Computed values

crystal; symmetry; case; method; remark; result
KOsF6; R-3; (11-20) surface, 11.3 Å film; vdW-DF-C09; -; computed band gap 0.90 eV
Zr4Se2TeS5; Cm; -; LAK; doubtful: it includes the strain energy of another functional's geometry; energy of mixing from Zr2SeTe3 and Zr2SeS3 in the Pm structure 7.664 meV/atom
Zr2YN3; P-3m1; (10-10) face, film thickness 14.2 Å; r²SCAN+SOC; -; work function 3.93 eV
LaRh6Sn4; P-6m2; In substituting for Sn (6-fold site), 25% In; rev-vdW-DF2; -; density of states within about 0.4 eV of the Fermi level 0.573 states/eV per atom
L12 AgPt3; -; Re incorporated on the Ag sublattice, 1-in-8 replacement; OFR2; -; density of states within about 0.4 eV of the Fermi level 0.913 states/eV per atom
Ag2La5Sb; I4/mcm; neutral N at an interstitial site, 32-atom supercell, elemental reference states; MS1; doubtful: it includes the strain energy of another functional's geometry; formation energy -2.72 eV
Pt5Ni; -; (010) film, about 12 Å thick, with Cu for the outermost Pt; HSE06; -; computed band gap 0.00 eV
LiAlSe2; Pna21; (010) surface, 16.5 Å film; r2SCAN; -; ionization energy 6.44 eV